K2PBr5 [No. 5] by DFT-r2SCAN -> average of the 5 shortest interatomic distances from the P site 2.527 Å
SrP2O6 [No. 12] by DFT-r2SCAN -> average of the 5 shortest interatomic distances from the P site 1.706 Å